Rb3VF6 (rubidium vanadium fluoride) (R-3m, #166) by r²SCAN+U -> ρ_calc 3.60 g/cc, signed distance to the hull of all other phases (positive above) 8 meV atom⁻¹
LaAuO3 (lanthanum gold oxide) (Pbcm, #57) by DFT-r2SCAN -> ρ_calc 8.43 g/cc, atomisation energy per atom 5.27 eV/atom
Ca2CrCl6 (calcium chromium chloride) (P-1, #2) by r²SCAN+rVV10 -> ρ_calc 2.48 g/cc, signed distance to the hull of all other phases (positive above) 35 meV atom⁻¹, atomisation energy per atom 4.10 eV/atom
AgMgVF6 (silver magnesium vanadium fluoride) (Imma, #74) by DFT-PBE -> ρ_calc 3.49 g/cc, signed distance to the hull of all other phases (positive above) 112 meV atom⁻¹, atomisation energy per atom 4.47 eV/atom, density of states at the Fermi energy 0.46 per eV per atom